Calculations on the zirconium nitride ZrN (space group Fm-3m, no. 225) (uniaxial strain ⊥ (110), zero transverse strain) with DFT (r2SCAN) (remark: past the first instability in r2SCAN) yield a σ<sub>true</sub> at 36% tensile strain of 46.8 GPa.